Calculations on La5YAu4Li2 (I4mm) with OFR2 yield a density of states within about 0.4 eV of the Fermi level of 1.006 states/eV per atom. With r²SCAN+D3(BJ), we obtain for Ta3S2 (I4/mmm) a density of states within about 0.4 eV of the Fermi level of 0.503 states/eV per atom and a highest zone-centre vibration of the computed cell of 317.2 cm⁻¹. With r²SCAN, we obtain for Nb4CuIn (I422) a density of states within about 0.4 eV of the Fermi level of 0.862 states/eV per atom. With GGA-PBEsol, we obtain for Ta3MoAu2 (Amm2) a density of states within about 0.4 eV of the Fermi level of 0.646 states/eV per atom, a shear modulus (Hill average) of 64.90 GPa, a Young's modulus (Hill average) of 177.2 GPa, a highest zone-centre vibration of the computed cell of 202.1 cm⁻¹, a Poisson's ratio (Hill average) of 0.365 and a longitudinal speed of sound in a polycrystal of 4.244 km/s. Calculations on Ga (R-3m) (at p = 2 GPa) with HSE06 yield a density of states within about 0.4 eV of the Fermi level of 0.171 states/eV per atom. With r²SCAN, we obtain for NbWRu6Si4 (I4/mmm) (uniaxially strained by +1% along [001]) a density of states within about 0.4 eV of the Fermi level of 0.483 states/eV per atom, an energy relative to the unstrained cell of 1.237 meV/atom and a uniaxial stress, positive in tension of 2.970 GPa. With optB88-vdW, we obtain for NiCoS2 (P-4m2) (uniaxially strained by +1% along [100]) a density of states within about 0.4 eV of the Fermi level of 1.037 states/eV per atom and a largest spin moment on one atom of 1.253 μB. Calculations on LaCo2Ge2 (I4/mmm) with HSE06 yield a density of states within about 0.4 eV of the Fermi level of 0.290 states/eV per atom.